Computed values

Crystal & Symmetry & System & Theory & Poisson's ratio (Hill average) & Longitudinal speed of sound in a polycrystal [km/s] & Transverse speed of sound in a polycrystal [km/s] & Elastic Debye temperature [K] \\
\hline
CaCoNiSn2 & I-4m2 & - & GGA-PBEsol & 0.379 & 4.024 & 1.778 & 221.3 \\
Sc4NO3 & Pm-3m & - & GGA-PBEsol & 0.227 & 9.059 & 5.386 & 802.9 \\
Na9AsTe3 & Pm-3m & - & r2SCAN meta-GGA & 0.234 & 3.737 & 2.201 & 235.7 \\
Ru3GaC & Pm-3m & - & GGA-PBEsol & 0.289 & 6.705 & 3.650 & 521.1 \\
KBaTa2O6 & Fm-3m & - & GGA-PBEsol & 0.260 & 6.646 & 3.785 & 531.1 \\
cobalt phosphosulfide & P213 & - & GGA-PBEsol & 0.190 & 8.263 & 5.112 & 719.4 \\
Li2ZnSn & F-43m & - & GGA-PBEsol & 0.251 & 4.159 & 2.398 & 310.9 \\
Sc4SnTe3 & Pm-3m & - & GGA-PBEsol & 0.281 & 4.532 & 2.499 & 285.6 \\
Pd7Cu & Fm-3m & - & DFT-LDA & 0.376 & 5.042 & 2.250 & 315.4 \\
V3CuN & Pm-3m & - & GGA-PBEsol & 0.323 & 7.354 & 3.759 & 555.9 \\
BaYPt4 & F-43m & - & GGA-PBEsol & 0.333 & 4.071 & 2.039 & 253.8 \\
K9NTe3 & Pm-3m & - & r2SCAN meta-GGA & 0.282 & 3.285 & 1.810 & 180.5 \\
K2ZrTaS6 & Fm-3m & - & GGA-PBEsol & 0.288 & 5.777 & 3.153 & 365.5 \\
Ba2NbIrO6 & Fm-3m & - & BLYP & 0.274 & 5.803 & 3.238 & 442.4 \\
KBaBi & F-43m & - & DFT-LDA & 0.310 & 2.655 & 1.393 & 130.1 \\
BaPbGe2O6 & Fm-3m & on the lattice of SrPbGe2O6 & GGA-PBEsol & 0.242 & 6.697 & 3.906 & 576.8 \\